Computed values

| crystal | symmetry | case | theory | remark | result |
|---|---|---|---|---|---|
| DyBi2O4I | P4/mmm | - | DFT (r2SCAN) | - | Frohlich coupling strength for holes 2.94; binding energy E_pol of a hole polaron 120 meV; polaron-renormalised hole mass 2.3 m_0 |
| Sc8IrPd2 | C2/m | 193Ir Mössbauer spectrum | DFT (r2SCAN) | - | Ir Mössbauer ΔEQ -2.39 mm/s; EFG tensor eigenvalue Vzz for Ir -14.7 ×10²¹ V/m²; electric field gradient asymmetry η at the iridium nucleus 0.59 |
| CaReBr₆ | R-3 | - | r2SCAN+SOC | - | orbital contribution to the Re magnetic moment with spins oriented along [0.06 −0.24 1] -0.065 Bohr magnetons; orbital contribution to the Br magnetic moment with spins oriented along [0.06 −0.24 1] 0.011 Bohr magnetons; orbital contribution to the Re magnetic moment with spins oriented along [1 0.18 −0.02] -0.061 Bohr magnetons; orbital contribution to the Br magnetic moment with spins oriented along [1 0.18 −0.02] 0.012 Bohr magnetons |
| rhombohedral perovskite lanthanum aluminium oxide | - | oxygen–aluminum divacancy (VO–VAl) | hybrid DFT (HSE06) | the host may rearrange around v_Al–v_O(+3); a level of v_Al–v_O may be missing; shallow levels aren't counted | maximum stable charge 3 e |
| Sr₂Ge₃O₈ | C2/m | Ge self-interstitial (Geᵢ), in the growth that favours it most | r2SCAN with HSE06 band edges | - | formation energy for EF in the middle of the band gap 1.12 eV |
| La₂GdMg₃Ir₂Pd | Amm2 | - | DFT (r2SCAN) | - | EFG tensor eigenvalue Vzz for Ir 17.3 ×10²¹ V/m²; electric field gradient asymmetry η at the iridium nucleus 0.36; absolute value of the nuclear quadrupole coupling constant of iridium 342 MHz; highest ν_NQR(Ir) 175 MHz |
| rutile titanium(IV) oxide | P4₂/mnm | interstitial Zn atom (Znᵢ), in the growth that favours it most | r2SCAN with HSE06 band edges | further charges may be stable | defect formation energy of the +2 charge state for EF at the valence band edge -4.20 eV; defect formation energy of the +1 charge state for EF at the valence band edge -0.95 eV |
| MnFeB₂ | Pmn2₁ | - | r2SCAN+SOC | - | magnetocrystalline anisotropy constant 0.11 MJ/m³; magnetocrystalline energy 0.012 meV per magnetic atom; μ₀H_K 0.19 T; magnetic hardness parameter κ 0.25; upper limit of the energy product 195 kJ/m³ |